Calculated properties

According to r²SCAN+rVV10, Cs1 Li2 S4 Sb1 (No. 121) has a splitting of the top two valence bands of 0.00 eV.
According to DFT (r2SCAN), NiAs-type ZrTe has a worst-axis resistivity scaling figure of merit ρ0 × λ of 32.2 ×10⁻¹⁶ Ω m².
According to r²SCAN+U, Br2 Cl4 Na2 Pu1 (No. 12) has an average QTAIM charge of Na of 0.90 e, an average QTAIM charge of Pu of 2.23 e, an average QTAIM charge of Br of -0.62 e and an average QTAIM charge of Cl of -0.69 e.
According to DFT (r2SCAN), GaO (Immm) has an electron effective mass along [001] of 0.24 m_e, a me* along b of 0.34 m_e and an effective electron mass in the a direction of 0.36 m_e.